Calculations on orthorhombic SbAl2PAs2 (space group Imm2, No. 44) with PET-MAD-S 1.6 (machine-learned potential) yield a lowest optical phonon at the zone centre (negative if imaginary) of 62.61 cm⁻¹. Calculations on monoclinic AlB5N5P (space group Cm, No. 8) with PET-OMat-S+D3(BJ) (machine-learned potential) yield a lowest optical phonon at the zone centre (negative if imaginary) of 43.48 cm⁻¹. Calculations on tetragonal Y2MnFeO6 (space group P4/mmm, No. 123) with CHGNet 0.3.0 (machine-learned potential) yield a lowest optical phonon at the zone centre (negative if imaginary) of -241.3 cm⁻¹. With DFT (PBEsol), we obtain for trigonal PdTe2 (space group P-3m1, No. 164) a lowest optical phonon at the zone centre (negative if imaginary) of 75.55 cm⁻¹. Calculations on monoclinic Sn3Ge4S7 (space group C2/m, No. 12) with PET-OMat-S (machine-learned potential) yield a lowest optical phonon at the zone centre (negative if imaginary) of -95.95 cm⁻¹. Calculations on tetragonal Pb2TiZrO6 (space group P4/mmm, No. 123) with DFT (PBE) yield a lowest optical phonon at the zone centre (negative if imaginary) of -280.5 cm⁻¹. With AIREBO (force field), we obtain for cubic diamond (C) (+1% biaxial strain in the (111) plane) a lowest optical phonon at the zone centre (negative if imaginary) of 1583 cm⁻¹. Calculations on rhombohedral BiSb (space group R3m, No. 160) with PW91 yield a lowest optical phonon at the zone centre (negative if imaginary) of 91.42 cm⁻¹. With r2SCAN meta-GGA, we obtain for rhombohedral InGaSbAs (space group R3m, No. 160) a lowest optical phonon at the zone centre (negative if imaginary) of 42.08 cm⁻¹. With DFT (PBEsol), we obtain for tetragonal CuGaS2 (space group P4/mmm, No. 123) (+3% uniaxial strain along [001]) (remark: doubtful) a lowest optical phonon at the zone centre (negative if imaginary) of 31.31 cm⁻¹. Calculations on Cd5Zn5S2Se8 (space group Cm) with Stillinger-Weber (force field) yield a lowest optical phonon at the zone centre (negative if imaginary) of 42.26 cm⁻¹. With PET-OMat-S (machine-learned potential), we obtain for In5Al2P4As3 (space group R3m) a lowest optical phonon at the zone centre (negative if imaginary) of 28.19 cm⁻¹. Calculations on TaNbO4 (space group Cmmm) with SevenNet-l3i5 (machine-learned potential) yield a lowest optical phonon at the zone centre (negative if imaginary) of 102.3 cm⁻¹. With DFT-LDA, we obtain for wurtzite InSb (space group P63mc) (-2% biaxial strain in the (0001) plane) a lowest optical phonon at the zone centre (negative if imaginary) of 29.41 cm⁻¹. With r2SCAN meta-GGA, we obtain for trigonal Se (space group P3221) (remark: doubtful: it relaxed to a cell whose proportions differ from the given one's by over 8%) a lowest optical phonon at the zone centre (negative if imaginary) of 95.64 cm⁻¹. Calculations on trigonal Al2NP (space group P3m1, No. 156) with DFT (PBE) yield a lowest optical phonon at the zone centre (negative if imaginary) of 148.3 cm⁻¹. With r2SCAN meta-GGA, we obtain for orthorhombic ThAl (space group Cmcm, No. 63) (+3.6% uniaxial strain along [100]) a lowest optical phonon at the zone centre (negative if imaginary) of 79.70 cm⁻¹. Calculations on trigonal ordered ZnS0.5Te0.5 (space group P3m1, No. 156) with PET-OMat-S (machine-learned potential) yield a lowest optical phonon at the zone centre (negative if imaginary) of 42.91 cm⁻¹. Calculations on tetragonal Hf2Cd (space group I4/mmm, No. 139) with rev-vdW-DF2 yield a lowest optical phonon at the zone centre (negative if imaginary) of 85.16 cm⁻¹. Calculations on NaSmNi4Si2 (space group P-6m2) with PET-OMat-S (machine-learned potential) yield a lowest optical phonon at the zone centre (negative if imaginary) of 54.03 cm⁻¹. With Stillinger-Weber (force field), we obtain for trigonal ordered Hg0.5Zn0.5S (space group P3m1, No. 156) (-0.8% uniaxial strain along [0001]) a lowest optical phonon at the zone centre (negative if imaginary) of 78.01 cm⁻¹. With PET-OMAD-S (machine-learned potential), we obtain for trigonal K3Sb2Cl9 (space group P321, No. 150) a lowest optical phonon at the zone centre (negative if imaginary) of -48.05 cm⁻¹. Calculations on monoclinic ordered GeS0.5Se1.5 (space group C2, No. 5) (+1.6% uniaxial strain along [001]) with DFT (PBE) yield a lowest optical phonon at the zone centre (negative if imaginary) of 48.75 cm⁻¹, a mean electronic relative permittivity of 6.652 and a long-wavelength refractive index (mean over directions) of 2.579. With MACE-MPA-0 (machine-learned potential), we obtain for trigonal Ge11Si (space group P3m1, No. 156) a lowest optical phonon at the zone centre (negative if imaginary) of 42.59 cm⁻¹. Calculations on trigonal ordered ZnSe0.5Te0.5 (space group P3m1, No. 156) with PBE+rVV10L yield a lowest optical phonon at the zone centre (negative if imaginary) of 40.76 cm⁻¹. Calculations on Ba2SnZrO6 (space group P4/mmm) with MACE-MPA-0 (machine-learned potential) yield a lowest optical phonon at the zone centre (negative if imaginary) of 79.59 cm⁻¹. Calculations on trigonal ordered AlP0.5As0.5 (space group P3m1, No. 156) (+0.5% uniaxial strain along [11-20]) with r2SCAN meta-GGA yield a lowest optical phonon at the zone centre (negative if imaginary) of 52.52 cm⁻¹, a mean electronic relative permittivity of 7.788 and a long-wavelength refractive index (mean over directions) of 2.791. With PBE+D3(BJ), we obtain for In3GaSe3S (space group P3m1) (at 8 GPa) a lowest optical phonon at the zone centre (negative if imaginary) of 33.39 cm⁻¹. With DFT (PBEsol), we obtain for dolomite-type BaB2TiO6 (+2% uniaxial strain along [0001]) a lowest optical phonon at the zone centre (negative if imaginary) of 86.09 cm⁻¹, a mean electronic relative permittivity of 4.142, a long-wavelength refractive index (mean over directions) of 2.035 and a birefringence (extraordinary less ordinary index) of -0.251. With MACE-MPA-0 (machine-learned potential), we obtain for hexagonal Co6TaGeSi (space group P-6, No. 174) a lowest optical phonon at the zone centre (negative if imaginary) of -44.73 cm⁻¹. Calculations on tetragonal Hf2AgCd (space group P4mm, No. 99) (+1.5% biaxial strain in the (001) plane) with PET-OMAD-S (machine-learned potential) yield a lowest optical phonon at the zone centre (negative if imaginary) of 84.52 cm⁻¹. Calculations on InAlP2 (space group P-4m2) (-1% uniaxial strain along [001]) with DFT (PBEsol) yield a lowest optical phonon at the zone centre (negative if imaginary) of 95.90 cm⁻¹.